First-principles data

| Compound | Symmetry | Theory | Result |
|---|---|---|---|
| rhombohedral PaPu₆O₁₂ (protactinium plutonium oxide) | R-3 | r²SCAN+U | electrons per atom (filled shells, Pa 6d) 1.6; band centre from the Fermi level (filled shells, Pa 6d) -5.49 eV; electrons per atom (filled shells, Pa 5f) 1.5; band centre from the Fermi level (filled shells, Pa 5f) -4.07 eV; electrons per atom (filled shells, Pu 6d) 1.2; band centre from the Fermi level (filled shells, Pu 6d) -4.85 eV |
| monoclinic C₁₀H₁₆O | P2₁ | r²SCAN+rVV10 | electrons per atom (filled shells, C 2p) 2.9; band centre from the valence band top (filled shells, C 2p) -4.39 eV; electrons per atom (filled shells, H 1s) 0.7; band centre from the valence band top (filled shells, H 1s) -4.82 eV; electrons per atom (filled shells, O 2p) 4.6; band centre from the valence band top (filled shells, O 2p) -3.55 eV |
| orthorhombic Ag-Zn compound Ag₄Zn | Immm | DFT (r2SCAN) | electrons per atom (filled shells, Ag 4d) 9.9; band centre from the Fermi level (filled shells, Ag 4d) -4.93 eV; electrons per atom (filled shells, Zn 3d) 10; band centre from the Fermi level (filled shells, Zn 3d) -7.73 eV |
| hexagonal Ti-Ga compound Ti₅Ga₃ | P6₃/mcm | DFT (r2SCAN) | electrons per atom (filled shells, Ti 3d) 2.8; band centre from the Fermi level (filled shells, Ti 3d) -1.20 eV; electrons per atom (filled shells, Ga 4s) 1.2; band centre from the Fermi level (filled shells, Ga 4s) -6.46 eV; electrons per atom (filled shells, Ga 4p) 2.7; band centre from the Fermi level (filled shells, Ga 4p) -2.09 eV |
| tetragonal Mn-Rh-Pt compound Mn₆RhPt | P4/mmm | DFT (r2SCAN) | electrons per atom (filled shells, Mn 3d) 5.6; band centre from the Fermi level (filled shells, Mn 3d) -3.47 eV; electrons per atom (filled shells, Rh 4d) 8.5; band centre from the Fermi level (filled shells, Rh 4d) -2.96 eV; electrons per atom (filled shells, Pt 5d) 9.1; band centre from the Fermi level (filled shells, Pt 5d) -4.23 eV |
| MnRuAs2 | Pmn21 | DFT (r2SCAN) | electrons per atom (filled shells, As 4p) 3.6; band centre from the Fermi level (filled shells, As 4p) -4.33 eV |
| Pb5SnS6 | C2/m | r²SCAN+rVV10 | electrons per atom (filled shells, S 3p) 4.7; band centre from the valence band top (filled shells, S 3p) -3.12 eV |
| orthorhombic La₂AuSe (lanthanum gold selenide) | Cmcm | r²SCAN+rVV10 | electrons per atom (filled shells, Se 4p) 4.4; band centre from the Fermi level (filled shells, Se 4p) -4.29 eV |
| monoclinic BiPaS₄ (bismuth protactinium sulfide) | C2/m | r²SCAN+rVV10 | electrons per atom (filled shells, Bi 6s) 2.0; band centre from the valence band top (filled shells, Bi 6s) -9.45 eV; electrons per atom (filled shells, Bi 6p) 2.1; electrons per atom (filled shells, Pa 6d) 2.7; electrons per atom (filled shells, Pa 5f) 1.7; band centre from the valence band top (filled shells, Pa 5f) -1.21 eV |
| tetragonal LaCoB (lanthanum cobalt boride) | P4/nmm | r²SCAN+rVV10 | electrons per atom (filled shells, B 2p) 2.5; band centre from the Fermi level (filled shells, B 2p) -3.17 eV |
| monoclinic Na₄HgSe₃ (sodium mercury selenide) | Cc | r²SCAN+rVV10 | electrons per atom (filled shells, Hg 5d) 9.9; band centre from the valence band top (filled shells, Hg 5d) -6.29 eV; electrons per atom (filled shells, Se 4p) 5.2; band centre from the valence band top (filled shells, Se 4p) -1.16 eV |
| monoclinic Cs₂K₂Au₂O (cesium potassium gold oxide) | C2/m | DFT (r2SCAN) | electrons per atom (filled shells, Cs 5p) 5.9; band centre from the valence band top (filled shells, Cs 5p) -8.67 eV; electrons per atom (filled shells, K 3p) 6.0; band centre from the valence band top (filled shells, K 3p) -14.20 eV; electrons per atom (filled shells, Au 5d) 9.9; band centre from the valence band top (filled shells, Au 5d) -2.87 eV |
| hexagonal SrMgSi (strontium magnesium silicide) | P6₃/mmc | DFT (r2SCAN) | electrons per atom (filled shells, Si 3p) 4.4; band centre from the valence band top (filled shells, Si 3p) -1.74 eV |
| tetragonal Mn₂CoInC (manganese cobalt indium carbide) | P4/mmm | DFT (r2SCAN) | electrons per atom (filled shells, Mn 3d) 5.6; band centre from the Fermi level (filled shells, Mn 3d) -3.06 eV; electrons per atom (filled shells, Co 3d) 7.7; band centre from the Fermi level (filled shells, Co 3d) -2.38 eV; electrons per atom (filled shells, In 5s) 1.3; band centre from the Fermi level (filled shells, In 5s) -7.12 eV |
| SrAcPd2 | Amm2 | DFT (r2SCAN) | electrons per atom (filled shells, Ac 6d) 2.2; band centre from the Fermi level (filled shells, Ac 6d) -2.27 eV; electrons per atom (filled shells, Ac 5f) 0.3; band centre from the Fermi level (filled shells, Ac 5f) -2.35 eV; electrons per atom (filled shells, Pd 4d) 9.4; band centre from the Fermi level (filled shells, Pd 4d) -3.02 eV |
| orthorhombic LaAu₅Ge₂ (lanthanum gold germanide) | Immm | DFT (r2SCAN) | electrons per atom (filled shells, La 5d) 2.0; band centre from the Fermi level (filled shells, La 5d) -2.90 eV; electrons per atom (filled shells, La 4f) 0.2; band centre from the Fermi level (filled shells, La 4f) -2.07 eV; electrons per atom (filled shells, Au 5d) 9.6; band centre from the Fermi level (filled shells, Au 5d) -4.83 eV |
| orthorhombic Ba₇Ga₄As₉ (barium gallium arsenide) | Pmmn | r²SCAN+rVV10 | electrons per atom (filled shells, Ba 5p) 6.0; band centre from the Fermi level (filled shells, Ba 5p) -13.46 eV; electrons per atom (filled shells, Ga 4s) 1.1; band centre from the Fermi level (filled shells, Ga 4s) -7.10 eV; electrons per atom (filled shells, Ga 4p) 2.0; electrons per atom (filled shells, As 4s) 1.7 |
| cubic ordered AlSb₀.₇₅As₀.₂₅ | P-43m | r²SCAN+rVV10 | electrons per atom (filled shells, Al 3p) 1.9; electrons per atom (filled shells, Sb 5s) 1.4; band centre from the valence band top (filled shells, Sb 5s) -9.39 eV; electrons per atom (filled shells, Sb 5p) 3.7; band centre from the valence band top (filled shells, Sb 5p) -2.48 eV; electrons per atom (filled shells, As 4s) 1.5 |
| tetragonal MnPt₆Sb (manganese platinum antimonide) | P4/mmm | DFT (r2SCAN) | electrons per atom (filled shells, Mn 3d) 5.4; band centre from the Fermi level (filled shells, Mn 3d) -2.91 eV; electrons per atom (filled shells, Pt 5d) 9.0; band centre from the Fermi level (filled shells, Pt 5d) -3.45 eV; electrons per atom (filled shells, Sb 5s) 1.7; band centre from the Fermi level (filled shells, Sb 5s) -10.14 eV |
| monoclinic La₂SnTe₄ (lanthanum tin telluride) | C2/m | r²SCAN+rVV10 | electrons per atom (filled shells, Te 5s) 1.7; band centre from the valence band top (filled shells, Te 5s) -10.45 eV; electrons per atom (filled shells, Te 5p) 4.5; band centre from the valence band top (filled shells, Te 5p) -1.92 eV |
| orthorhombic La₃ScS₆ (lanthanum scandium sulfide) | Pnnm | DFT (r2SCAN) | electrons per atom (filled shells, La 5d) 1.8; electrons per atom (filled shells, La 4f) 0.2; band centre from the valence band top (filled shells, La 4f) -1.73 eV; electrons per atom (filled shells, Sc 3d) 1.6; electrons per atom (filled shells, S 3p) 4.7; band centre from the valence band top (filled shells, S 3p) -2.18 eV |
| orthorhombic Na₂CoFeF₈ (sodium cobalt iron fluoride) | Cmmm | r²SCAN+U | electrons per atom (filled shells, Co 3d) 6.6; band centre from the valence band top (filled shells, Co 3d) -4.78 eV; electrons per atom (filled shells, Fe 3d) 5.5; band centre from the valence band top (filled shells, Fe 3d) -5.41 eV; electrons per atom (filled shells, F 2p) 5.7; band centre from the valence band top (filled shells, F 2p) -2.41 eV |
| orthorhombic La₂MoTe₃O₁₂ | Pnma | DFT (r2SCAN) | electrons per atom (filled shells, La 5d) 1.1; band centre from the valence band top (filled shells, La 5d) -2.81 eV; electrons per atom (filled shells, La 4f) 0.2; band centre from the valence band top (filled shells, La 4f) -1.86 eV; electrons per atom (filled shells, Mo 4d) 3.4; band centre from the valence band top (filled shells, Mo 4d) -3.86 eV |
| orthorhombic CsBiCdTe₃ (cesium bismuth cadmium telluride) | Cmcm | r²SCAN+rVV10 | electrons per atom (filled shells, Cs 5p) 6.0; band centre from the valence band top (filled shells, Cs 5p) -8.28 eV; electrons per atom (filled shells, Bi 6s) 2.0; band centre from the valence band top (filled shells, Bi 6s) -10.42 eV; electrons per atom (filled shells, Bi 6p) 2.5; electrons per atom (filled shells, Cd 4d) 10 |
| orthorhombic Ba-Zn-Ga compound Ba₆Zn₅Ga | Cmmm | DFT (r2SCAN) | electrons per atom (filled shells, Ba 5p) 6.0; band centre from the Fermi level (filled shells, Ba 5p) -14.06 eV; electrons per atom (filled shells, Zn 3d) 10; band centre from the Fermi level (filled shells, Zn 3d) -7.23 eV; electrons per atom (filled shells, Ga 4s) 1.7; band centre from the Fermi level (filled shells, Ga 4s) -5.49 eV |
| orthorhombic Ba-Rh-Sn compound BaRhSn₄ | Cmcm | DFT (r2SCAN) | electrons per atom (filled shells, Sn 5p) 2.7; band centre from the Fermi level (filled shells, Sn 5p) -2.99 eV |
| monoclinic NiTi₄O₄(PO₄)₄ | P2₁/c | r²SCAN+U | electrons per atom (filled shells, Ni 3d) 8.1; band centre from the valence band top (filled shells, Ni 3d) -2.55 eV; electrons per atom (filled shells, Ti 3d) 1.9; band centre from the valence band top (filled shells, Ti 3d) -3.48 eV; electrons per atom (filled shells, P 3p) 1.0; band centre from the valence band top (filled shells, P 3p) -5.27 eV |
| YMg14Hf | Amm2 | DFT (r2SCAN) | electrons per atom (filled shells, Y 4d) 2.9; band centre from the Fermi level (filled shells, Y 4d) -1.35 eV; electrons per atom (filled shells, Hf 5d) 3.7; band centre from the Fermi level (filled shells, Hf 5d) -1.16 eV |
| trigonal YPd₃As₂ (yttrium palladium arsenide) | P-3m1 | DFT (r2SCAN) | electrons per atom (filled shells, Y 4d) 2.1; band centre from the Fermi level (filled shells, Y 4d) -3.01 eV; electrons per atom (filled shells, Pd 4d) 9.2; band centre from the Fermi level (filled shells, Pd 4d) -3.37 eV; electrons per atom (filled shells, As 4s) 1.6; band centre from the Fermi level (filled shells, As 4s) -11.89 eV |
| monoclinic CoFeCm₂O₆ | P2₁/c | r²SCAN+U | electrons per atom (filled shells, Co 3d) 7.1; band centre from the valence band top (filled shells, Co 3d) -2.86 eV; electrons per atom (filled shells, Fe 3d) 5.7; band centre from the valence band top (filled shells, Fe 3d) -6.01 eV; electrons per atom (filled shells, Cm 6d) 1.2; band centre from the valence band top (filled shells, Cm 6d) -3.59 eV |
| trigonal LaYNpO₆ (lanthanum yttrium neptunium oxide) | P-31c | r²SCAN+U | electrons per atom (filled shells, Np 6d) 1.6; band centre from the valence band top (filled shells, Np 6d) -3.10 eV; electrons per atom (filled shells, Np 5f) 3.5; band centre from the valence band top (filled shells, Np 5f) -1.34 eV; electrons per atom (filled shells, O 2p) 4.7; band centre from the valence band top (filled shells, O 2p) -1.94 eV |
| orthorhombic Ba₄P₂O | Cmce | r²SCAN+rVV10 | electrons per atom (filled shells, Ba 5p) 5.9; band centre from the valence band top (filled shells, Ba 5p) -12.92 eV; electrons per atom (filled shells, P 3p) 4.8; band centre from the valence band top (filled shells, P 3p) -0.74 eV; electrons per atom (filled shells, O 2p) 5.3; band centre from the valence band top (filled shells, O 2p) -2.60 eV |